ludwigite Ni₅SnO₁₀B₂ was studied in r2SCAN+U, where its shear modulus equals 83 GPa and its Young's modulus equals 215 GPa.
ZrNbGa (P63/mmc) was studied in r2SCAN+rVV10, where its bulk modulus equals 145 GPa.
Within r2SCAN+rVV10, clinopyroxene-type lithium metavanadate is found to have a volume of 11.4 Å³ per atom.
Ga₃Ni₄Tm₂ (Cmce, No. 64) was studied in RPBE, where its adsorption energy of H by RPBE equals -0.72 eV, its adsorption energy of CO by RPBE equals -1.709 eV and its adsorption energy of H less that of CO by RPBE equals 0.99 eV.
a LaAsO₃(110) slab (P2₁/m, No. 11) was studied in r²SCAN, where its surface energy equals 0.59 J/m².
Zr₃GeO₈ (I4̄2m, No. 121) was studied in HSE, where its formation energy equals -3.12 eV per atom.
Within r²SCAN, Cs₂ZrB₂O₆ (R3̄m, No. 166) is found to have a bulk modulus of 46 GPa.
Within r²SCAN, NiHf₃Ge₃ (C2/m, No. 12) is found to have a magnetic moment of 0.00 μB per atom.
a Ga₂CuAsS₂(001) slab (I4̄m2, No. 119) was studied in r²SCAN (remark: on (001), C next to Cu, H to Cu and S), where its barrier to splitting adsorbed CH4 in r2SCAN equals 2.15 eV, its barrier to splitting gaseous CH4 in r2SCAN equals 2.085 eV and its transition-state energy for splitting CH4 in r2SCAN equals 2.08 eV.
Within r²SCAN, the (11-20) surface of ScFe6Sn6 (P6/mmm) is found to have a surface energy of 1.11 J/m².
Neutral Va_Mg in MgK₂Te₂ (Ibam, No. 72) (Mg-rich) was studied in r2SCAN+rVV10, where its formation energy equals 3.70 eV.
a Nb₃S₄(123̄0) slab (P6₃/m, No. 176) was studied in r2SCAN+rVV10, where its surface energy equals 1.13 J/m².